First-principles data

B3LYP-D4/C-PCM with no outer waters gives the monoanion [WO2(HPO4)(OH)(H2O)2]⁻ in water solution (distorted octahedral, singlet, ligand bound by 1 phosphoryl O, protonated at phosphoryl O; ligand, in any protonation state: phosphate) a bond length from W to the ligand's phosphoryl O of 1.971 Å, a W–O(oxo) bond distance of 1.737 Å, a W–OH bond length of 1.929 Å, a distance from W to the nearest coordinated water oxygen of 2.303 Å and a longest W–OH2 bond length of 2.361 Å.